compound & symmetry & case & theory & result \\
\hline
Pd1 Sn3 Y2 & Cm & - & vdW-DF3-opt1 & mean density of states in a window of roughly ±0.2 eV centred on E$_F$ 0.612 states/eV per atom \\
Mo1 Sc2 Zn5 & I4mm & - & HSE06 & mean density of states in a window of roughly ±0.2 eV centred on E$_F$ 0.528 states/eV per atom \\
P1 Rh1 Ru1 & F$\bar{4}$3m & - & HSE06 & mean density of states in a window of roughly ±0.2 eV centred on E$_F$ 0.660 states/eV per atom; mean Fermi velocity ⟨v$_F$⟩ 6.472 10⁵ m/s \\
Ag3 Mo1 & Pmmm & - & r²SCAN+rVV10 & mean density of states in a window of roughly ±0.2 eV centred on E$_F$ 0.633 states/eV per atom \\
Hg4 S1 Se2 Te1 & Cmmm & - & LDA+U & mean density of states in a window of roughly ±0.2 eV centred on E$_F$ 0.523 states/eV per atom \\
Cu2 Ti1 & Cmcm & - & PBEsol+SOC & mean density of states in a window of roughly ±0.2 eV centred on E$_F$ 0.569 states/eV per atom \\
Cu7 In1 & Fm$\bar{3}$m & on the lattice of Pt7In & revTPSS & mean density of states in a window of roughly ±0.2 eV centred on E$_F$ 0.259 states/eV per atom \\
Al2 Ge2 Mg1 & P$\bar{3}$m1 & - & rev-vdW-DF2 & mean density of states in a window of roughly ±0.2 eV centred on E$_F$ 0.206 states/eV per atom \\